Simulation summary

- lithium gallium selenide LiGaSe2 in Pna21, no. 33: DD-r2SCANH with spin-orbit coupling DD-r2SCANH minimum direct gap minus fundamental gap 0.00 eV
- BaMg2O3 in Immm: DD-r2SCANH with spin-orbit coupling DD-r2SCANH minimum direct gap minus fundamental gap 0.28 eV